DFT results

Crystal & Symmetry & Case & Functional & Remark & Transition level above valence band (+3/+1) [eV] & Transition level below conduction band (+3/+1) [eV] \\
\hline
S3 Sb2 & C2/m & antimony self-interstitial (Sb$_{i}$) & r2SCAN+rVV10 with HSE06 band edges & further charges may be stable & 0.89 & 0.72 \\